Simulation summary

Task: estimate the rev-vdW-DF2 result for the reaction Rh(cod)(Cp)* → Rh(Cp)* + cod* on Rh(211) precovered with 1.1 (Cp) per nm² (1.78 nm² cell, cod: 1,5-cyclooctadiene) (remark: DFT didn't follow the whole path).
Answer: Rh-C distance in the transition state (breaking bond) 3.11 Å, magnitude of the transition state's imaginary frequency (rigid slab) 40 cm-1, net Bader charge on the adsorbate in the transition state -0.44 e and zero-point correction to the forward barrier -0.07 eV